Computed values

Rh (Fm-3m), step along [010] on the (100) surface, unreconstructed, one layer high by LDA on rescaled PBEsol geometries (remark: not checked against measurements; not resolved from the numerical error) -> step-step repulsion coefficient A (in an energy per length of A/w² for terraces of width w) 121 meV Å
wolfram (Im-3m), ledge along [1-10] on the (110)-oriented surface, single-layer height, without reconstruction by r2SCAN+rVV10 on rescaled PBEsol geometries (remark: not checked against measurements; not resolved from the numerical error) -> step-step repulsion coefficient A (in an energy per length of A/w² for terraces of width w) -174 meV Å
copper (Fm-3m), ledge along [1-12] on the (110)-oriented surface, single-layer height, without reconstruction by RPBE on rescaled PBEsol geometries (remark: not checked against measurements; not resolved from the numerical error) -> step-step repulsion coefficient A (in an energy per length of A/w² for terraces of width w) 5 meV Å
ruthenium monoaluminide (Pm-3m), ledge along [010] on the (100) surface terminated by the Al layer, single-layer height, without reconstruction by LDA on rescaled PBEsol geometries (remark: not checked against measurements; not resolved from the numerical error) -> step-step repulsion coefficient A (in an energy per length of A/w² for terraces of width w) 336 meV Å